Simulation summary

Q: What does r2SCAN+rVV10 give for strontium lanthanum antimonide (SrLa5Sb6) [C2/m, No. 12]?
A: The DOS at the Fermi level is 0.43 per eV per atom.

Q: What does DFT (r2SCAN) give for the Hf-Zr-Rh compound Hf2Zr3Rh [Cmmm, No. 65]?
A: The DOS at the Fermi level is 1.01 per eV per atom.

Task: estimate the DFT (r2SCAN) result for erbium nickel arsenide (ErNi4As2) [P4_2/mnm, No. 136].
Answer: DOS at the Fermi level 0.68 per eV per atom

Task: estimate the DFT (r2SCAN) result for hexagonal NiMnGe.
Answer: DOS at the Fermi level 0.31 per eV per atom

Task: estimate the DFT (r2SCAN) result for the Mg-Zr-Pt compound MgZr2Pt [P4mm, No. 99].
Answer: DOS at the Fermi level 0.47 per eV per atom

Task: estimate the DFT (r2SCAN) result for the Zr-Fe-Ir compound Zr2Fe3Ir [R-3m, No. 166].
Answer: DOS at the Fermi level 0.68 per eV per atom

Q: What does DFT (r2SCAN) give for the Ca-Rh-In compound CaRh4In [F-43m, No. 216]?
A: The DOS at the Fermi level is 0.72 per eV per atom.

Q: What does DFT (r2SCAN) give for scandium ruthenium phosphide (Sc2RuP) [Amm2, No. 38]?
A: The DOS at the Fermi level is 0.55 per eV per atom.

Task: estimate the DFT (r2SCAN) result for rock-salt praseodymium monoxide.
Answer: DOS at the Fermi level 0.39 per eV per atom

Q: What does r2SCAN+rVV10 give for yttrium gold tin telluride (YAuSnTe3) [Cmcm, No. 63]?
A: The DOS at the Fermi level is 0.022 per eV per atom.

Q: What does DFT (r2SCAN) give for the Hf-Mn-Al compound HfMn2Al5 [I4/mmm, No. 139]?
A: The DOS at the Fermi level is 0.33 per eV per atom.

Task: estimate the DFT (r2SCAN) result for La8PdGa2 [C2/m].
Answer: DOS at the Fermi level 0.76 per eV per atom

Task: estimate the DFT (r2SCAN) result for the Ag-Au-Zn compound Ag3Au7Zn2 [P2/m, No. 10].
Answer: DOS at the Fermi level 0.27 per eV per atom

Task: estimate the DFT (r2SCAN) result for the Ba-Pd-Al compound Ba3Pd4Al4 [Cmcm, No. 63].
Answer: DOS at the Fermi level 0.52 per eV per atom

Task: estimate the DFT (r2SCAN) result for the La-Y-Mg compound LaYMg3 [Imma, No. 74].
Answer: DOS at the Fermi level 0.71 per eV per atom

Task: estimate the DFT (r2SCAN) result for the Sc-Co-Cu compound Sc6CoCu5 [Immm, No. 71].
Answer: DOS at the Fermi level 0.64 per eV per atom

Task: estimate the DFT (r2SCAN) result for the Sr-Cu-Zn-Al compound Sr2Cu6ZnAl [C2/m, No. 12].
Answer: DOS at the Fermi level 0.39 per eV per atom

Task: estimate the DFT (r2SCAN) result for the Au-Zn-Sn compound Au2Zn2Sn [I4/mmm, No. 139].
Answer: DOS at the Fermi level 0.28 per eV per atom

Q: What does DFT (r2SCAN) give for calcium copper gallium germanide (Ca3CuGa3Ge2) [P-62m, No. 189]?
A: The DOS at the Fermi level is 0.19 per eV per atom.

Task: estimate the DFT (r2SCAN) result for titanium nickel hydride (TiNiH3) [Cmcm, No. 63].
Answer: DOS at the Fermi level 0.32 per eV per atom

Task: estimate the DFT (r2SCAN) result for the Sc-Ir-Al compound ScIr2Al [Fm-3m, No. 225].
Answer: DOS at the Fermi level 0.055 per eV per atom

Task: estimate the DFT (r2SCAN) result for Ti5Ta5Ge6 [Amm2].
Answer: DOS at the Fermi level 0.67 per eV per atom

Task: estimate the r2SCAN+rVV10 result for niobium vanadium sulfide (NbV2S6) [C2/m, No. 12].
Answer: DOS at the Fermi level 0.44 per eV per atom

Q: What does r2SCAN+rVV10 give for the Ba-Sr-Zn-Al compound BaSrZnAl [R3m, No. 160]?
A: The DOS at the Fermi level is 0.62 per eV per atom.